Simulation summary

| compound | case | theory | QTAIM charge of the reacting Mo atom at the transition state [e] | QTAIM charge of the reacting C atom at the transition state [e] | QTAIM charge of the reacting H atom at the transition state [e] |
|---|---|---|---|---|---|
| bare Mo(110) surface | reaction Ru(EtCp)2 → C14H17Ru* + H* (by C-H scission; Ru(EtCp)2 = bis(ethylcyclopentadienyl)ruthenium) at a full inhibitor layer of trimethoxy(propyl)silane (bound by Si(nPr)(OMe)3 → SiC5H13O2* + CH2O* + ½ H2; 2.0 per nm²), less one molecule per cell,, 1.54 nm² of surface per supercell | r2SCAN+rVV10 | 0.08 | -0.37 | -0.15 |